formula, symmetry, theory, result
rhombohedral Sr3CaMnO6, R-3c, r²SCAN+U, rms displacement of O along c at 298 K 0.074 Å; u_rms of O perpendicular to c at 298 K 0.080 Å
tetragonal Ba2ScO3F, I4mm, DFT (r2SCAN), rms displacement of Ba along c at 298 K 0.077 Å; u_rms of Ba perpendicular to c at 298 K 0.088 Å; rms displacement of Sc along c at 298 K 0.082 Å; u_rms of Sc perpendicular to c at 298 K 0.064 Å; rms displacement of O along c at 298 K 0.104 Å; u_rms of O perpendicular to c at 298 K 0.097 Å
Ba3AgSbO6, R-3c, DFT (r2SCAN), rms displacement of Ag along c at 298 K 0.077 Å; u_rms of Ag perpendicular to c at 298 K 0.167 Å; rms displacement of Ba along c at 298 K 0.088 Å; u_rms of Ba perpendicular to c at 298 K 0.086 Å; rms displacement of Sb along c at 298 K 0.064 Å; u_rms of Sb perpendicular to c at 298 K 0.067 Å
Ba2CaP2, P21/c, r²SCAN+rVV10, root-mean-square displacement of barium atoms along a at 298 K 0.128 Å; rms vibrational amplitude of Ba in the b direction at 298 K 0.131 Å; rms displacement of Ba along c at 298 K 0.121 Å; root-mean-square displacement of calcium atoms along a at 298 K 0.110 Å; rms vibrational amplitude of Ca in the b direction at 298 K 0.113 Å; rms displacement of Ca along c at 298 K 0.116 Å